Simulation summary

With DFT-r2SCAN, we obtain for IrMgB [P6222] a heat of formation of -0.36 eV per atom.